gaseous SiMe3(NMe2) (name: (dimethylamino)trimethylsilane (DMATMS)) was studied in ωB97M-V//ωB97X-D3(BJ) (remark: not checked against measurements), where its vertical ionization energy equals 8.06 eV and its adiabatic ionization energy equals 7.52 eV.
Within r²SCAN-D4//ωB97X-D3(BJ), gaseous AlCl3(NH3) (name: amminetrichloroaluminium) (remark: not checked against measurements) is found to have a vertical ionization energy of 10.21 eV, an adiabatic ionization energy of 10.04 eV, a vertical electron affinity of 0.21 eV, an adiabatic electron affinity of 0.40 eV and an anion vertical detachment energy of 0.45 eV.